[DFT-r2SCAN] BaHgZnSb2 (Pnma): mass per unit volume = 7.18 g/cc, decomposition energy (negative if stable) = 12 meV atom⁻¹, crystal binding energy relative to isolated atoms = 2.41 eV atom⁻¹, D(E_F) = 0.014 per eV per atom
[DFT-r2SCAN] Co₂YB₂C (I4/mmm): mass per unit volume = 6.20 g/cc, decomposition energy (negative if stable) = 30 meV atom⁻¹, crystal binding energy relative to isolated atoms = 6.02 eV atom⁻¹, D(E_F) = 0.40 per eV per atom
[DFT-PBE] SnPtLaLi (P6₃mc): mass per unit volume = 8.49 g/cc, crystal binding energy relative to isolated atoms = 4.43 eV atom⁻¹, D(E_F) = 0.54 per eV per atom
[DFT-r2SCAN] Rb2VO2(AsO4) (P21): mass per unit volume = 3.32 g/cc, crystal binding energy relative to isolated atoms = 4.70 eV atom⁻¹
[DFT-PBE] Cs2CrBr4 (Cmce): mass per unit volume = 3.94 g/cc, decomposition energy (negative if stable) = 32 meV atom⁻¹, crystal binding energy relative to isolated atoms = 2.93 eV atom⁻¹
[DFT-r2SCAN] Li2PdF4 (P21/c): mass per unit volume = 3.79 g/cc, decomposition energy (negative if stable) = 59 meV atom⁻¹, crystal binding energy relative to isolated atoms = 3.90 eV atom⁻¹
[DFT-r2SCAN] Al₂Ti₆H (Fm3̄m): mass per unit volume = 4.27 g/cc, decomposition energy (negative if stable) = 7 meV atom⁻¹, crystal binding energy relative to isolated atoms = 4.53 eV atom⁻¹, D(E_F) = 0.58 per eV per atom
[r2SCAN+rVV10] Eu2TeBr2 (P-3m1): mass per unit volume = 5.70 g/cc, decomposition energy (negative if stable) = 40 meV atom⁻¹, crystal binding energy relative to isolated atoms = 4.20 eV atom⁻¹
[r2SCAN+rVV10] Cs₃SbBr₆ (R3̄c): mass per unit volume = 3.89 g/cc, decomposition energy (negative if stable) = 28 meV atom⁻¹, crystal binding energy relative to isolated atoms = 2.94 eV atom⁻¹
[DFT-r2SCAN] K2NiCr9S16 (P-1): mass per unit volume = 3.59 g/cc, decomposition energy (negative if stable) = 14 meV atom⁻¹, crystal binding energy relative to isolated atoms = 4.11 eV atom⁻¹
[r2SCAN+U] VPbF₇ (Pm): mass per unit volume = 5.27 g/cc, decomposition energy (negative if stable) = 47 meV atom⁻¹
[DFT-r2SCAN] Ir₁₆Hf₆Si₇ (Fm3̄m): mass per unit volume = 16.62 g/cc, decomposition energy (negative if stable) = 66 meV atom⁻¹, crystal binding energy relative to isolated atoms = 7.27 eV atom⁻¹, D(E_F) = 0.69 per eV per atom
[DFT-r2SCAN] P₃N₃Br₈ (P1): mass per unit volume = 2.80 g/cc, decomposition energy (negative if stable) = 56 meV atom⁻¹, crystal binding energy relative to isolated atoms = 2.84 eV atom⁻¹
[DFT-r2SCAN] Pd₂LiF₆ (P4₂nm): mass per unit volume = 4.88 g/cc, crystal binding energy relative to isolated atoms = 3.50 eV atom⁻¹
[r2SCAN+rVV10] Re₃CsTe₃ (P6₃/m): mass per unit volume = 9.03 g/cc, crystal binding energy relative to isolated atoms = 4.76 eV atom⁻¹, D(E_F) = 0.658 per eV per atom
[DFT-PBE] BeNiTmSi (Cmcm): mass per unit volume = 7.35 g/cc, decomposition energy (negative if stable) = 118 meV atom⁻¹, D(E_F) = 0.48 per eV per atom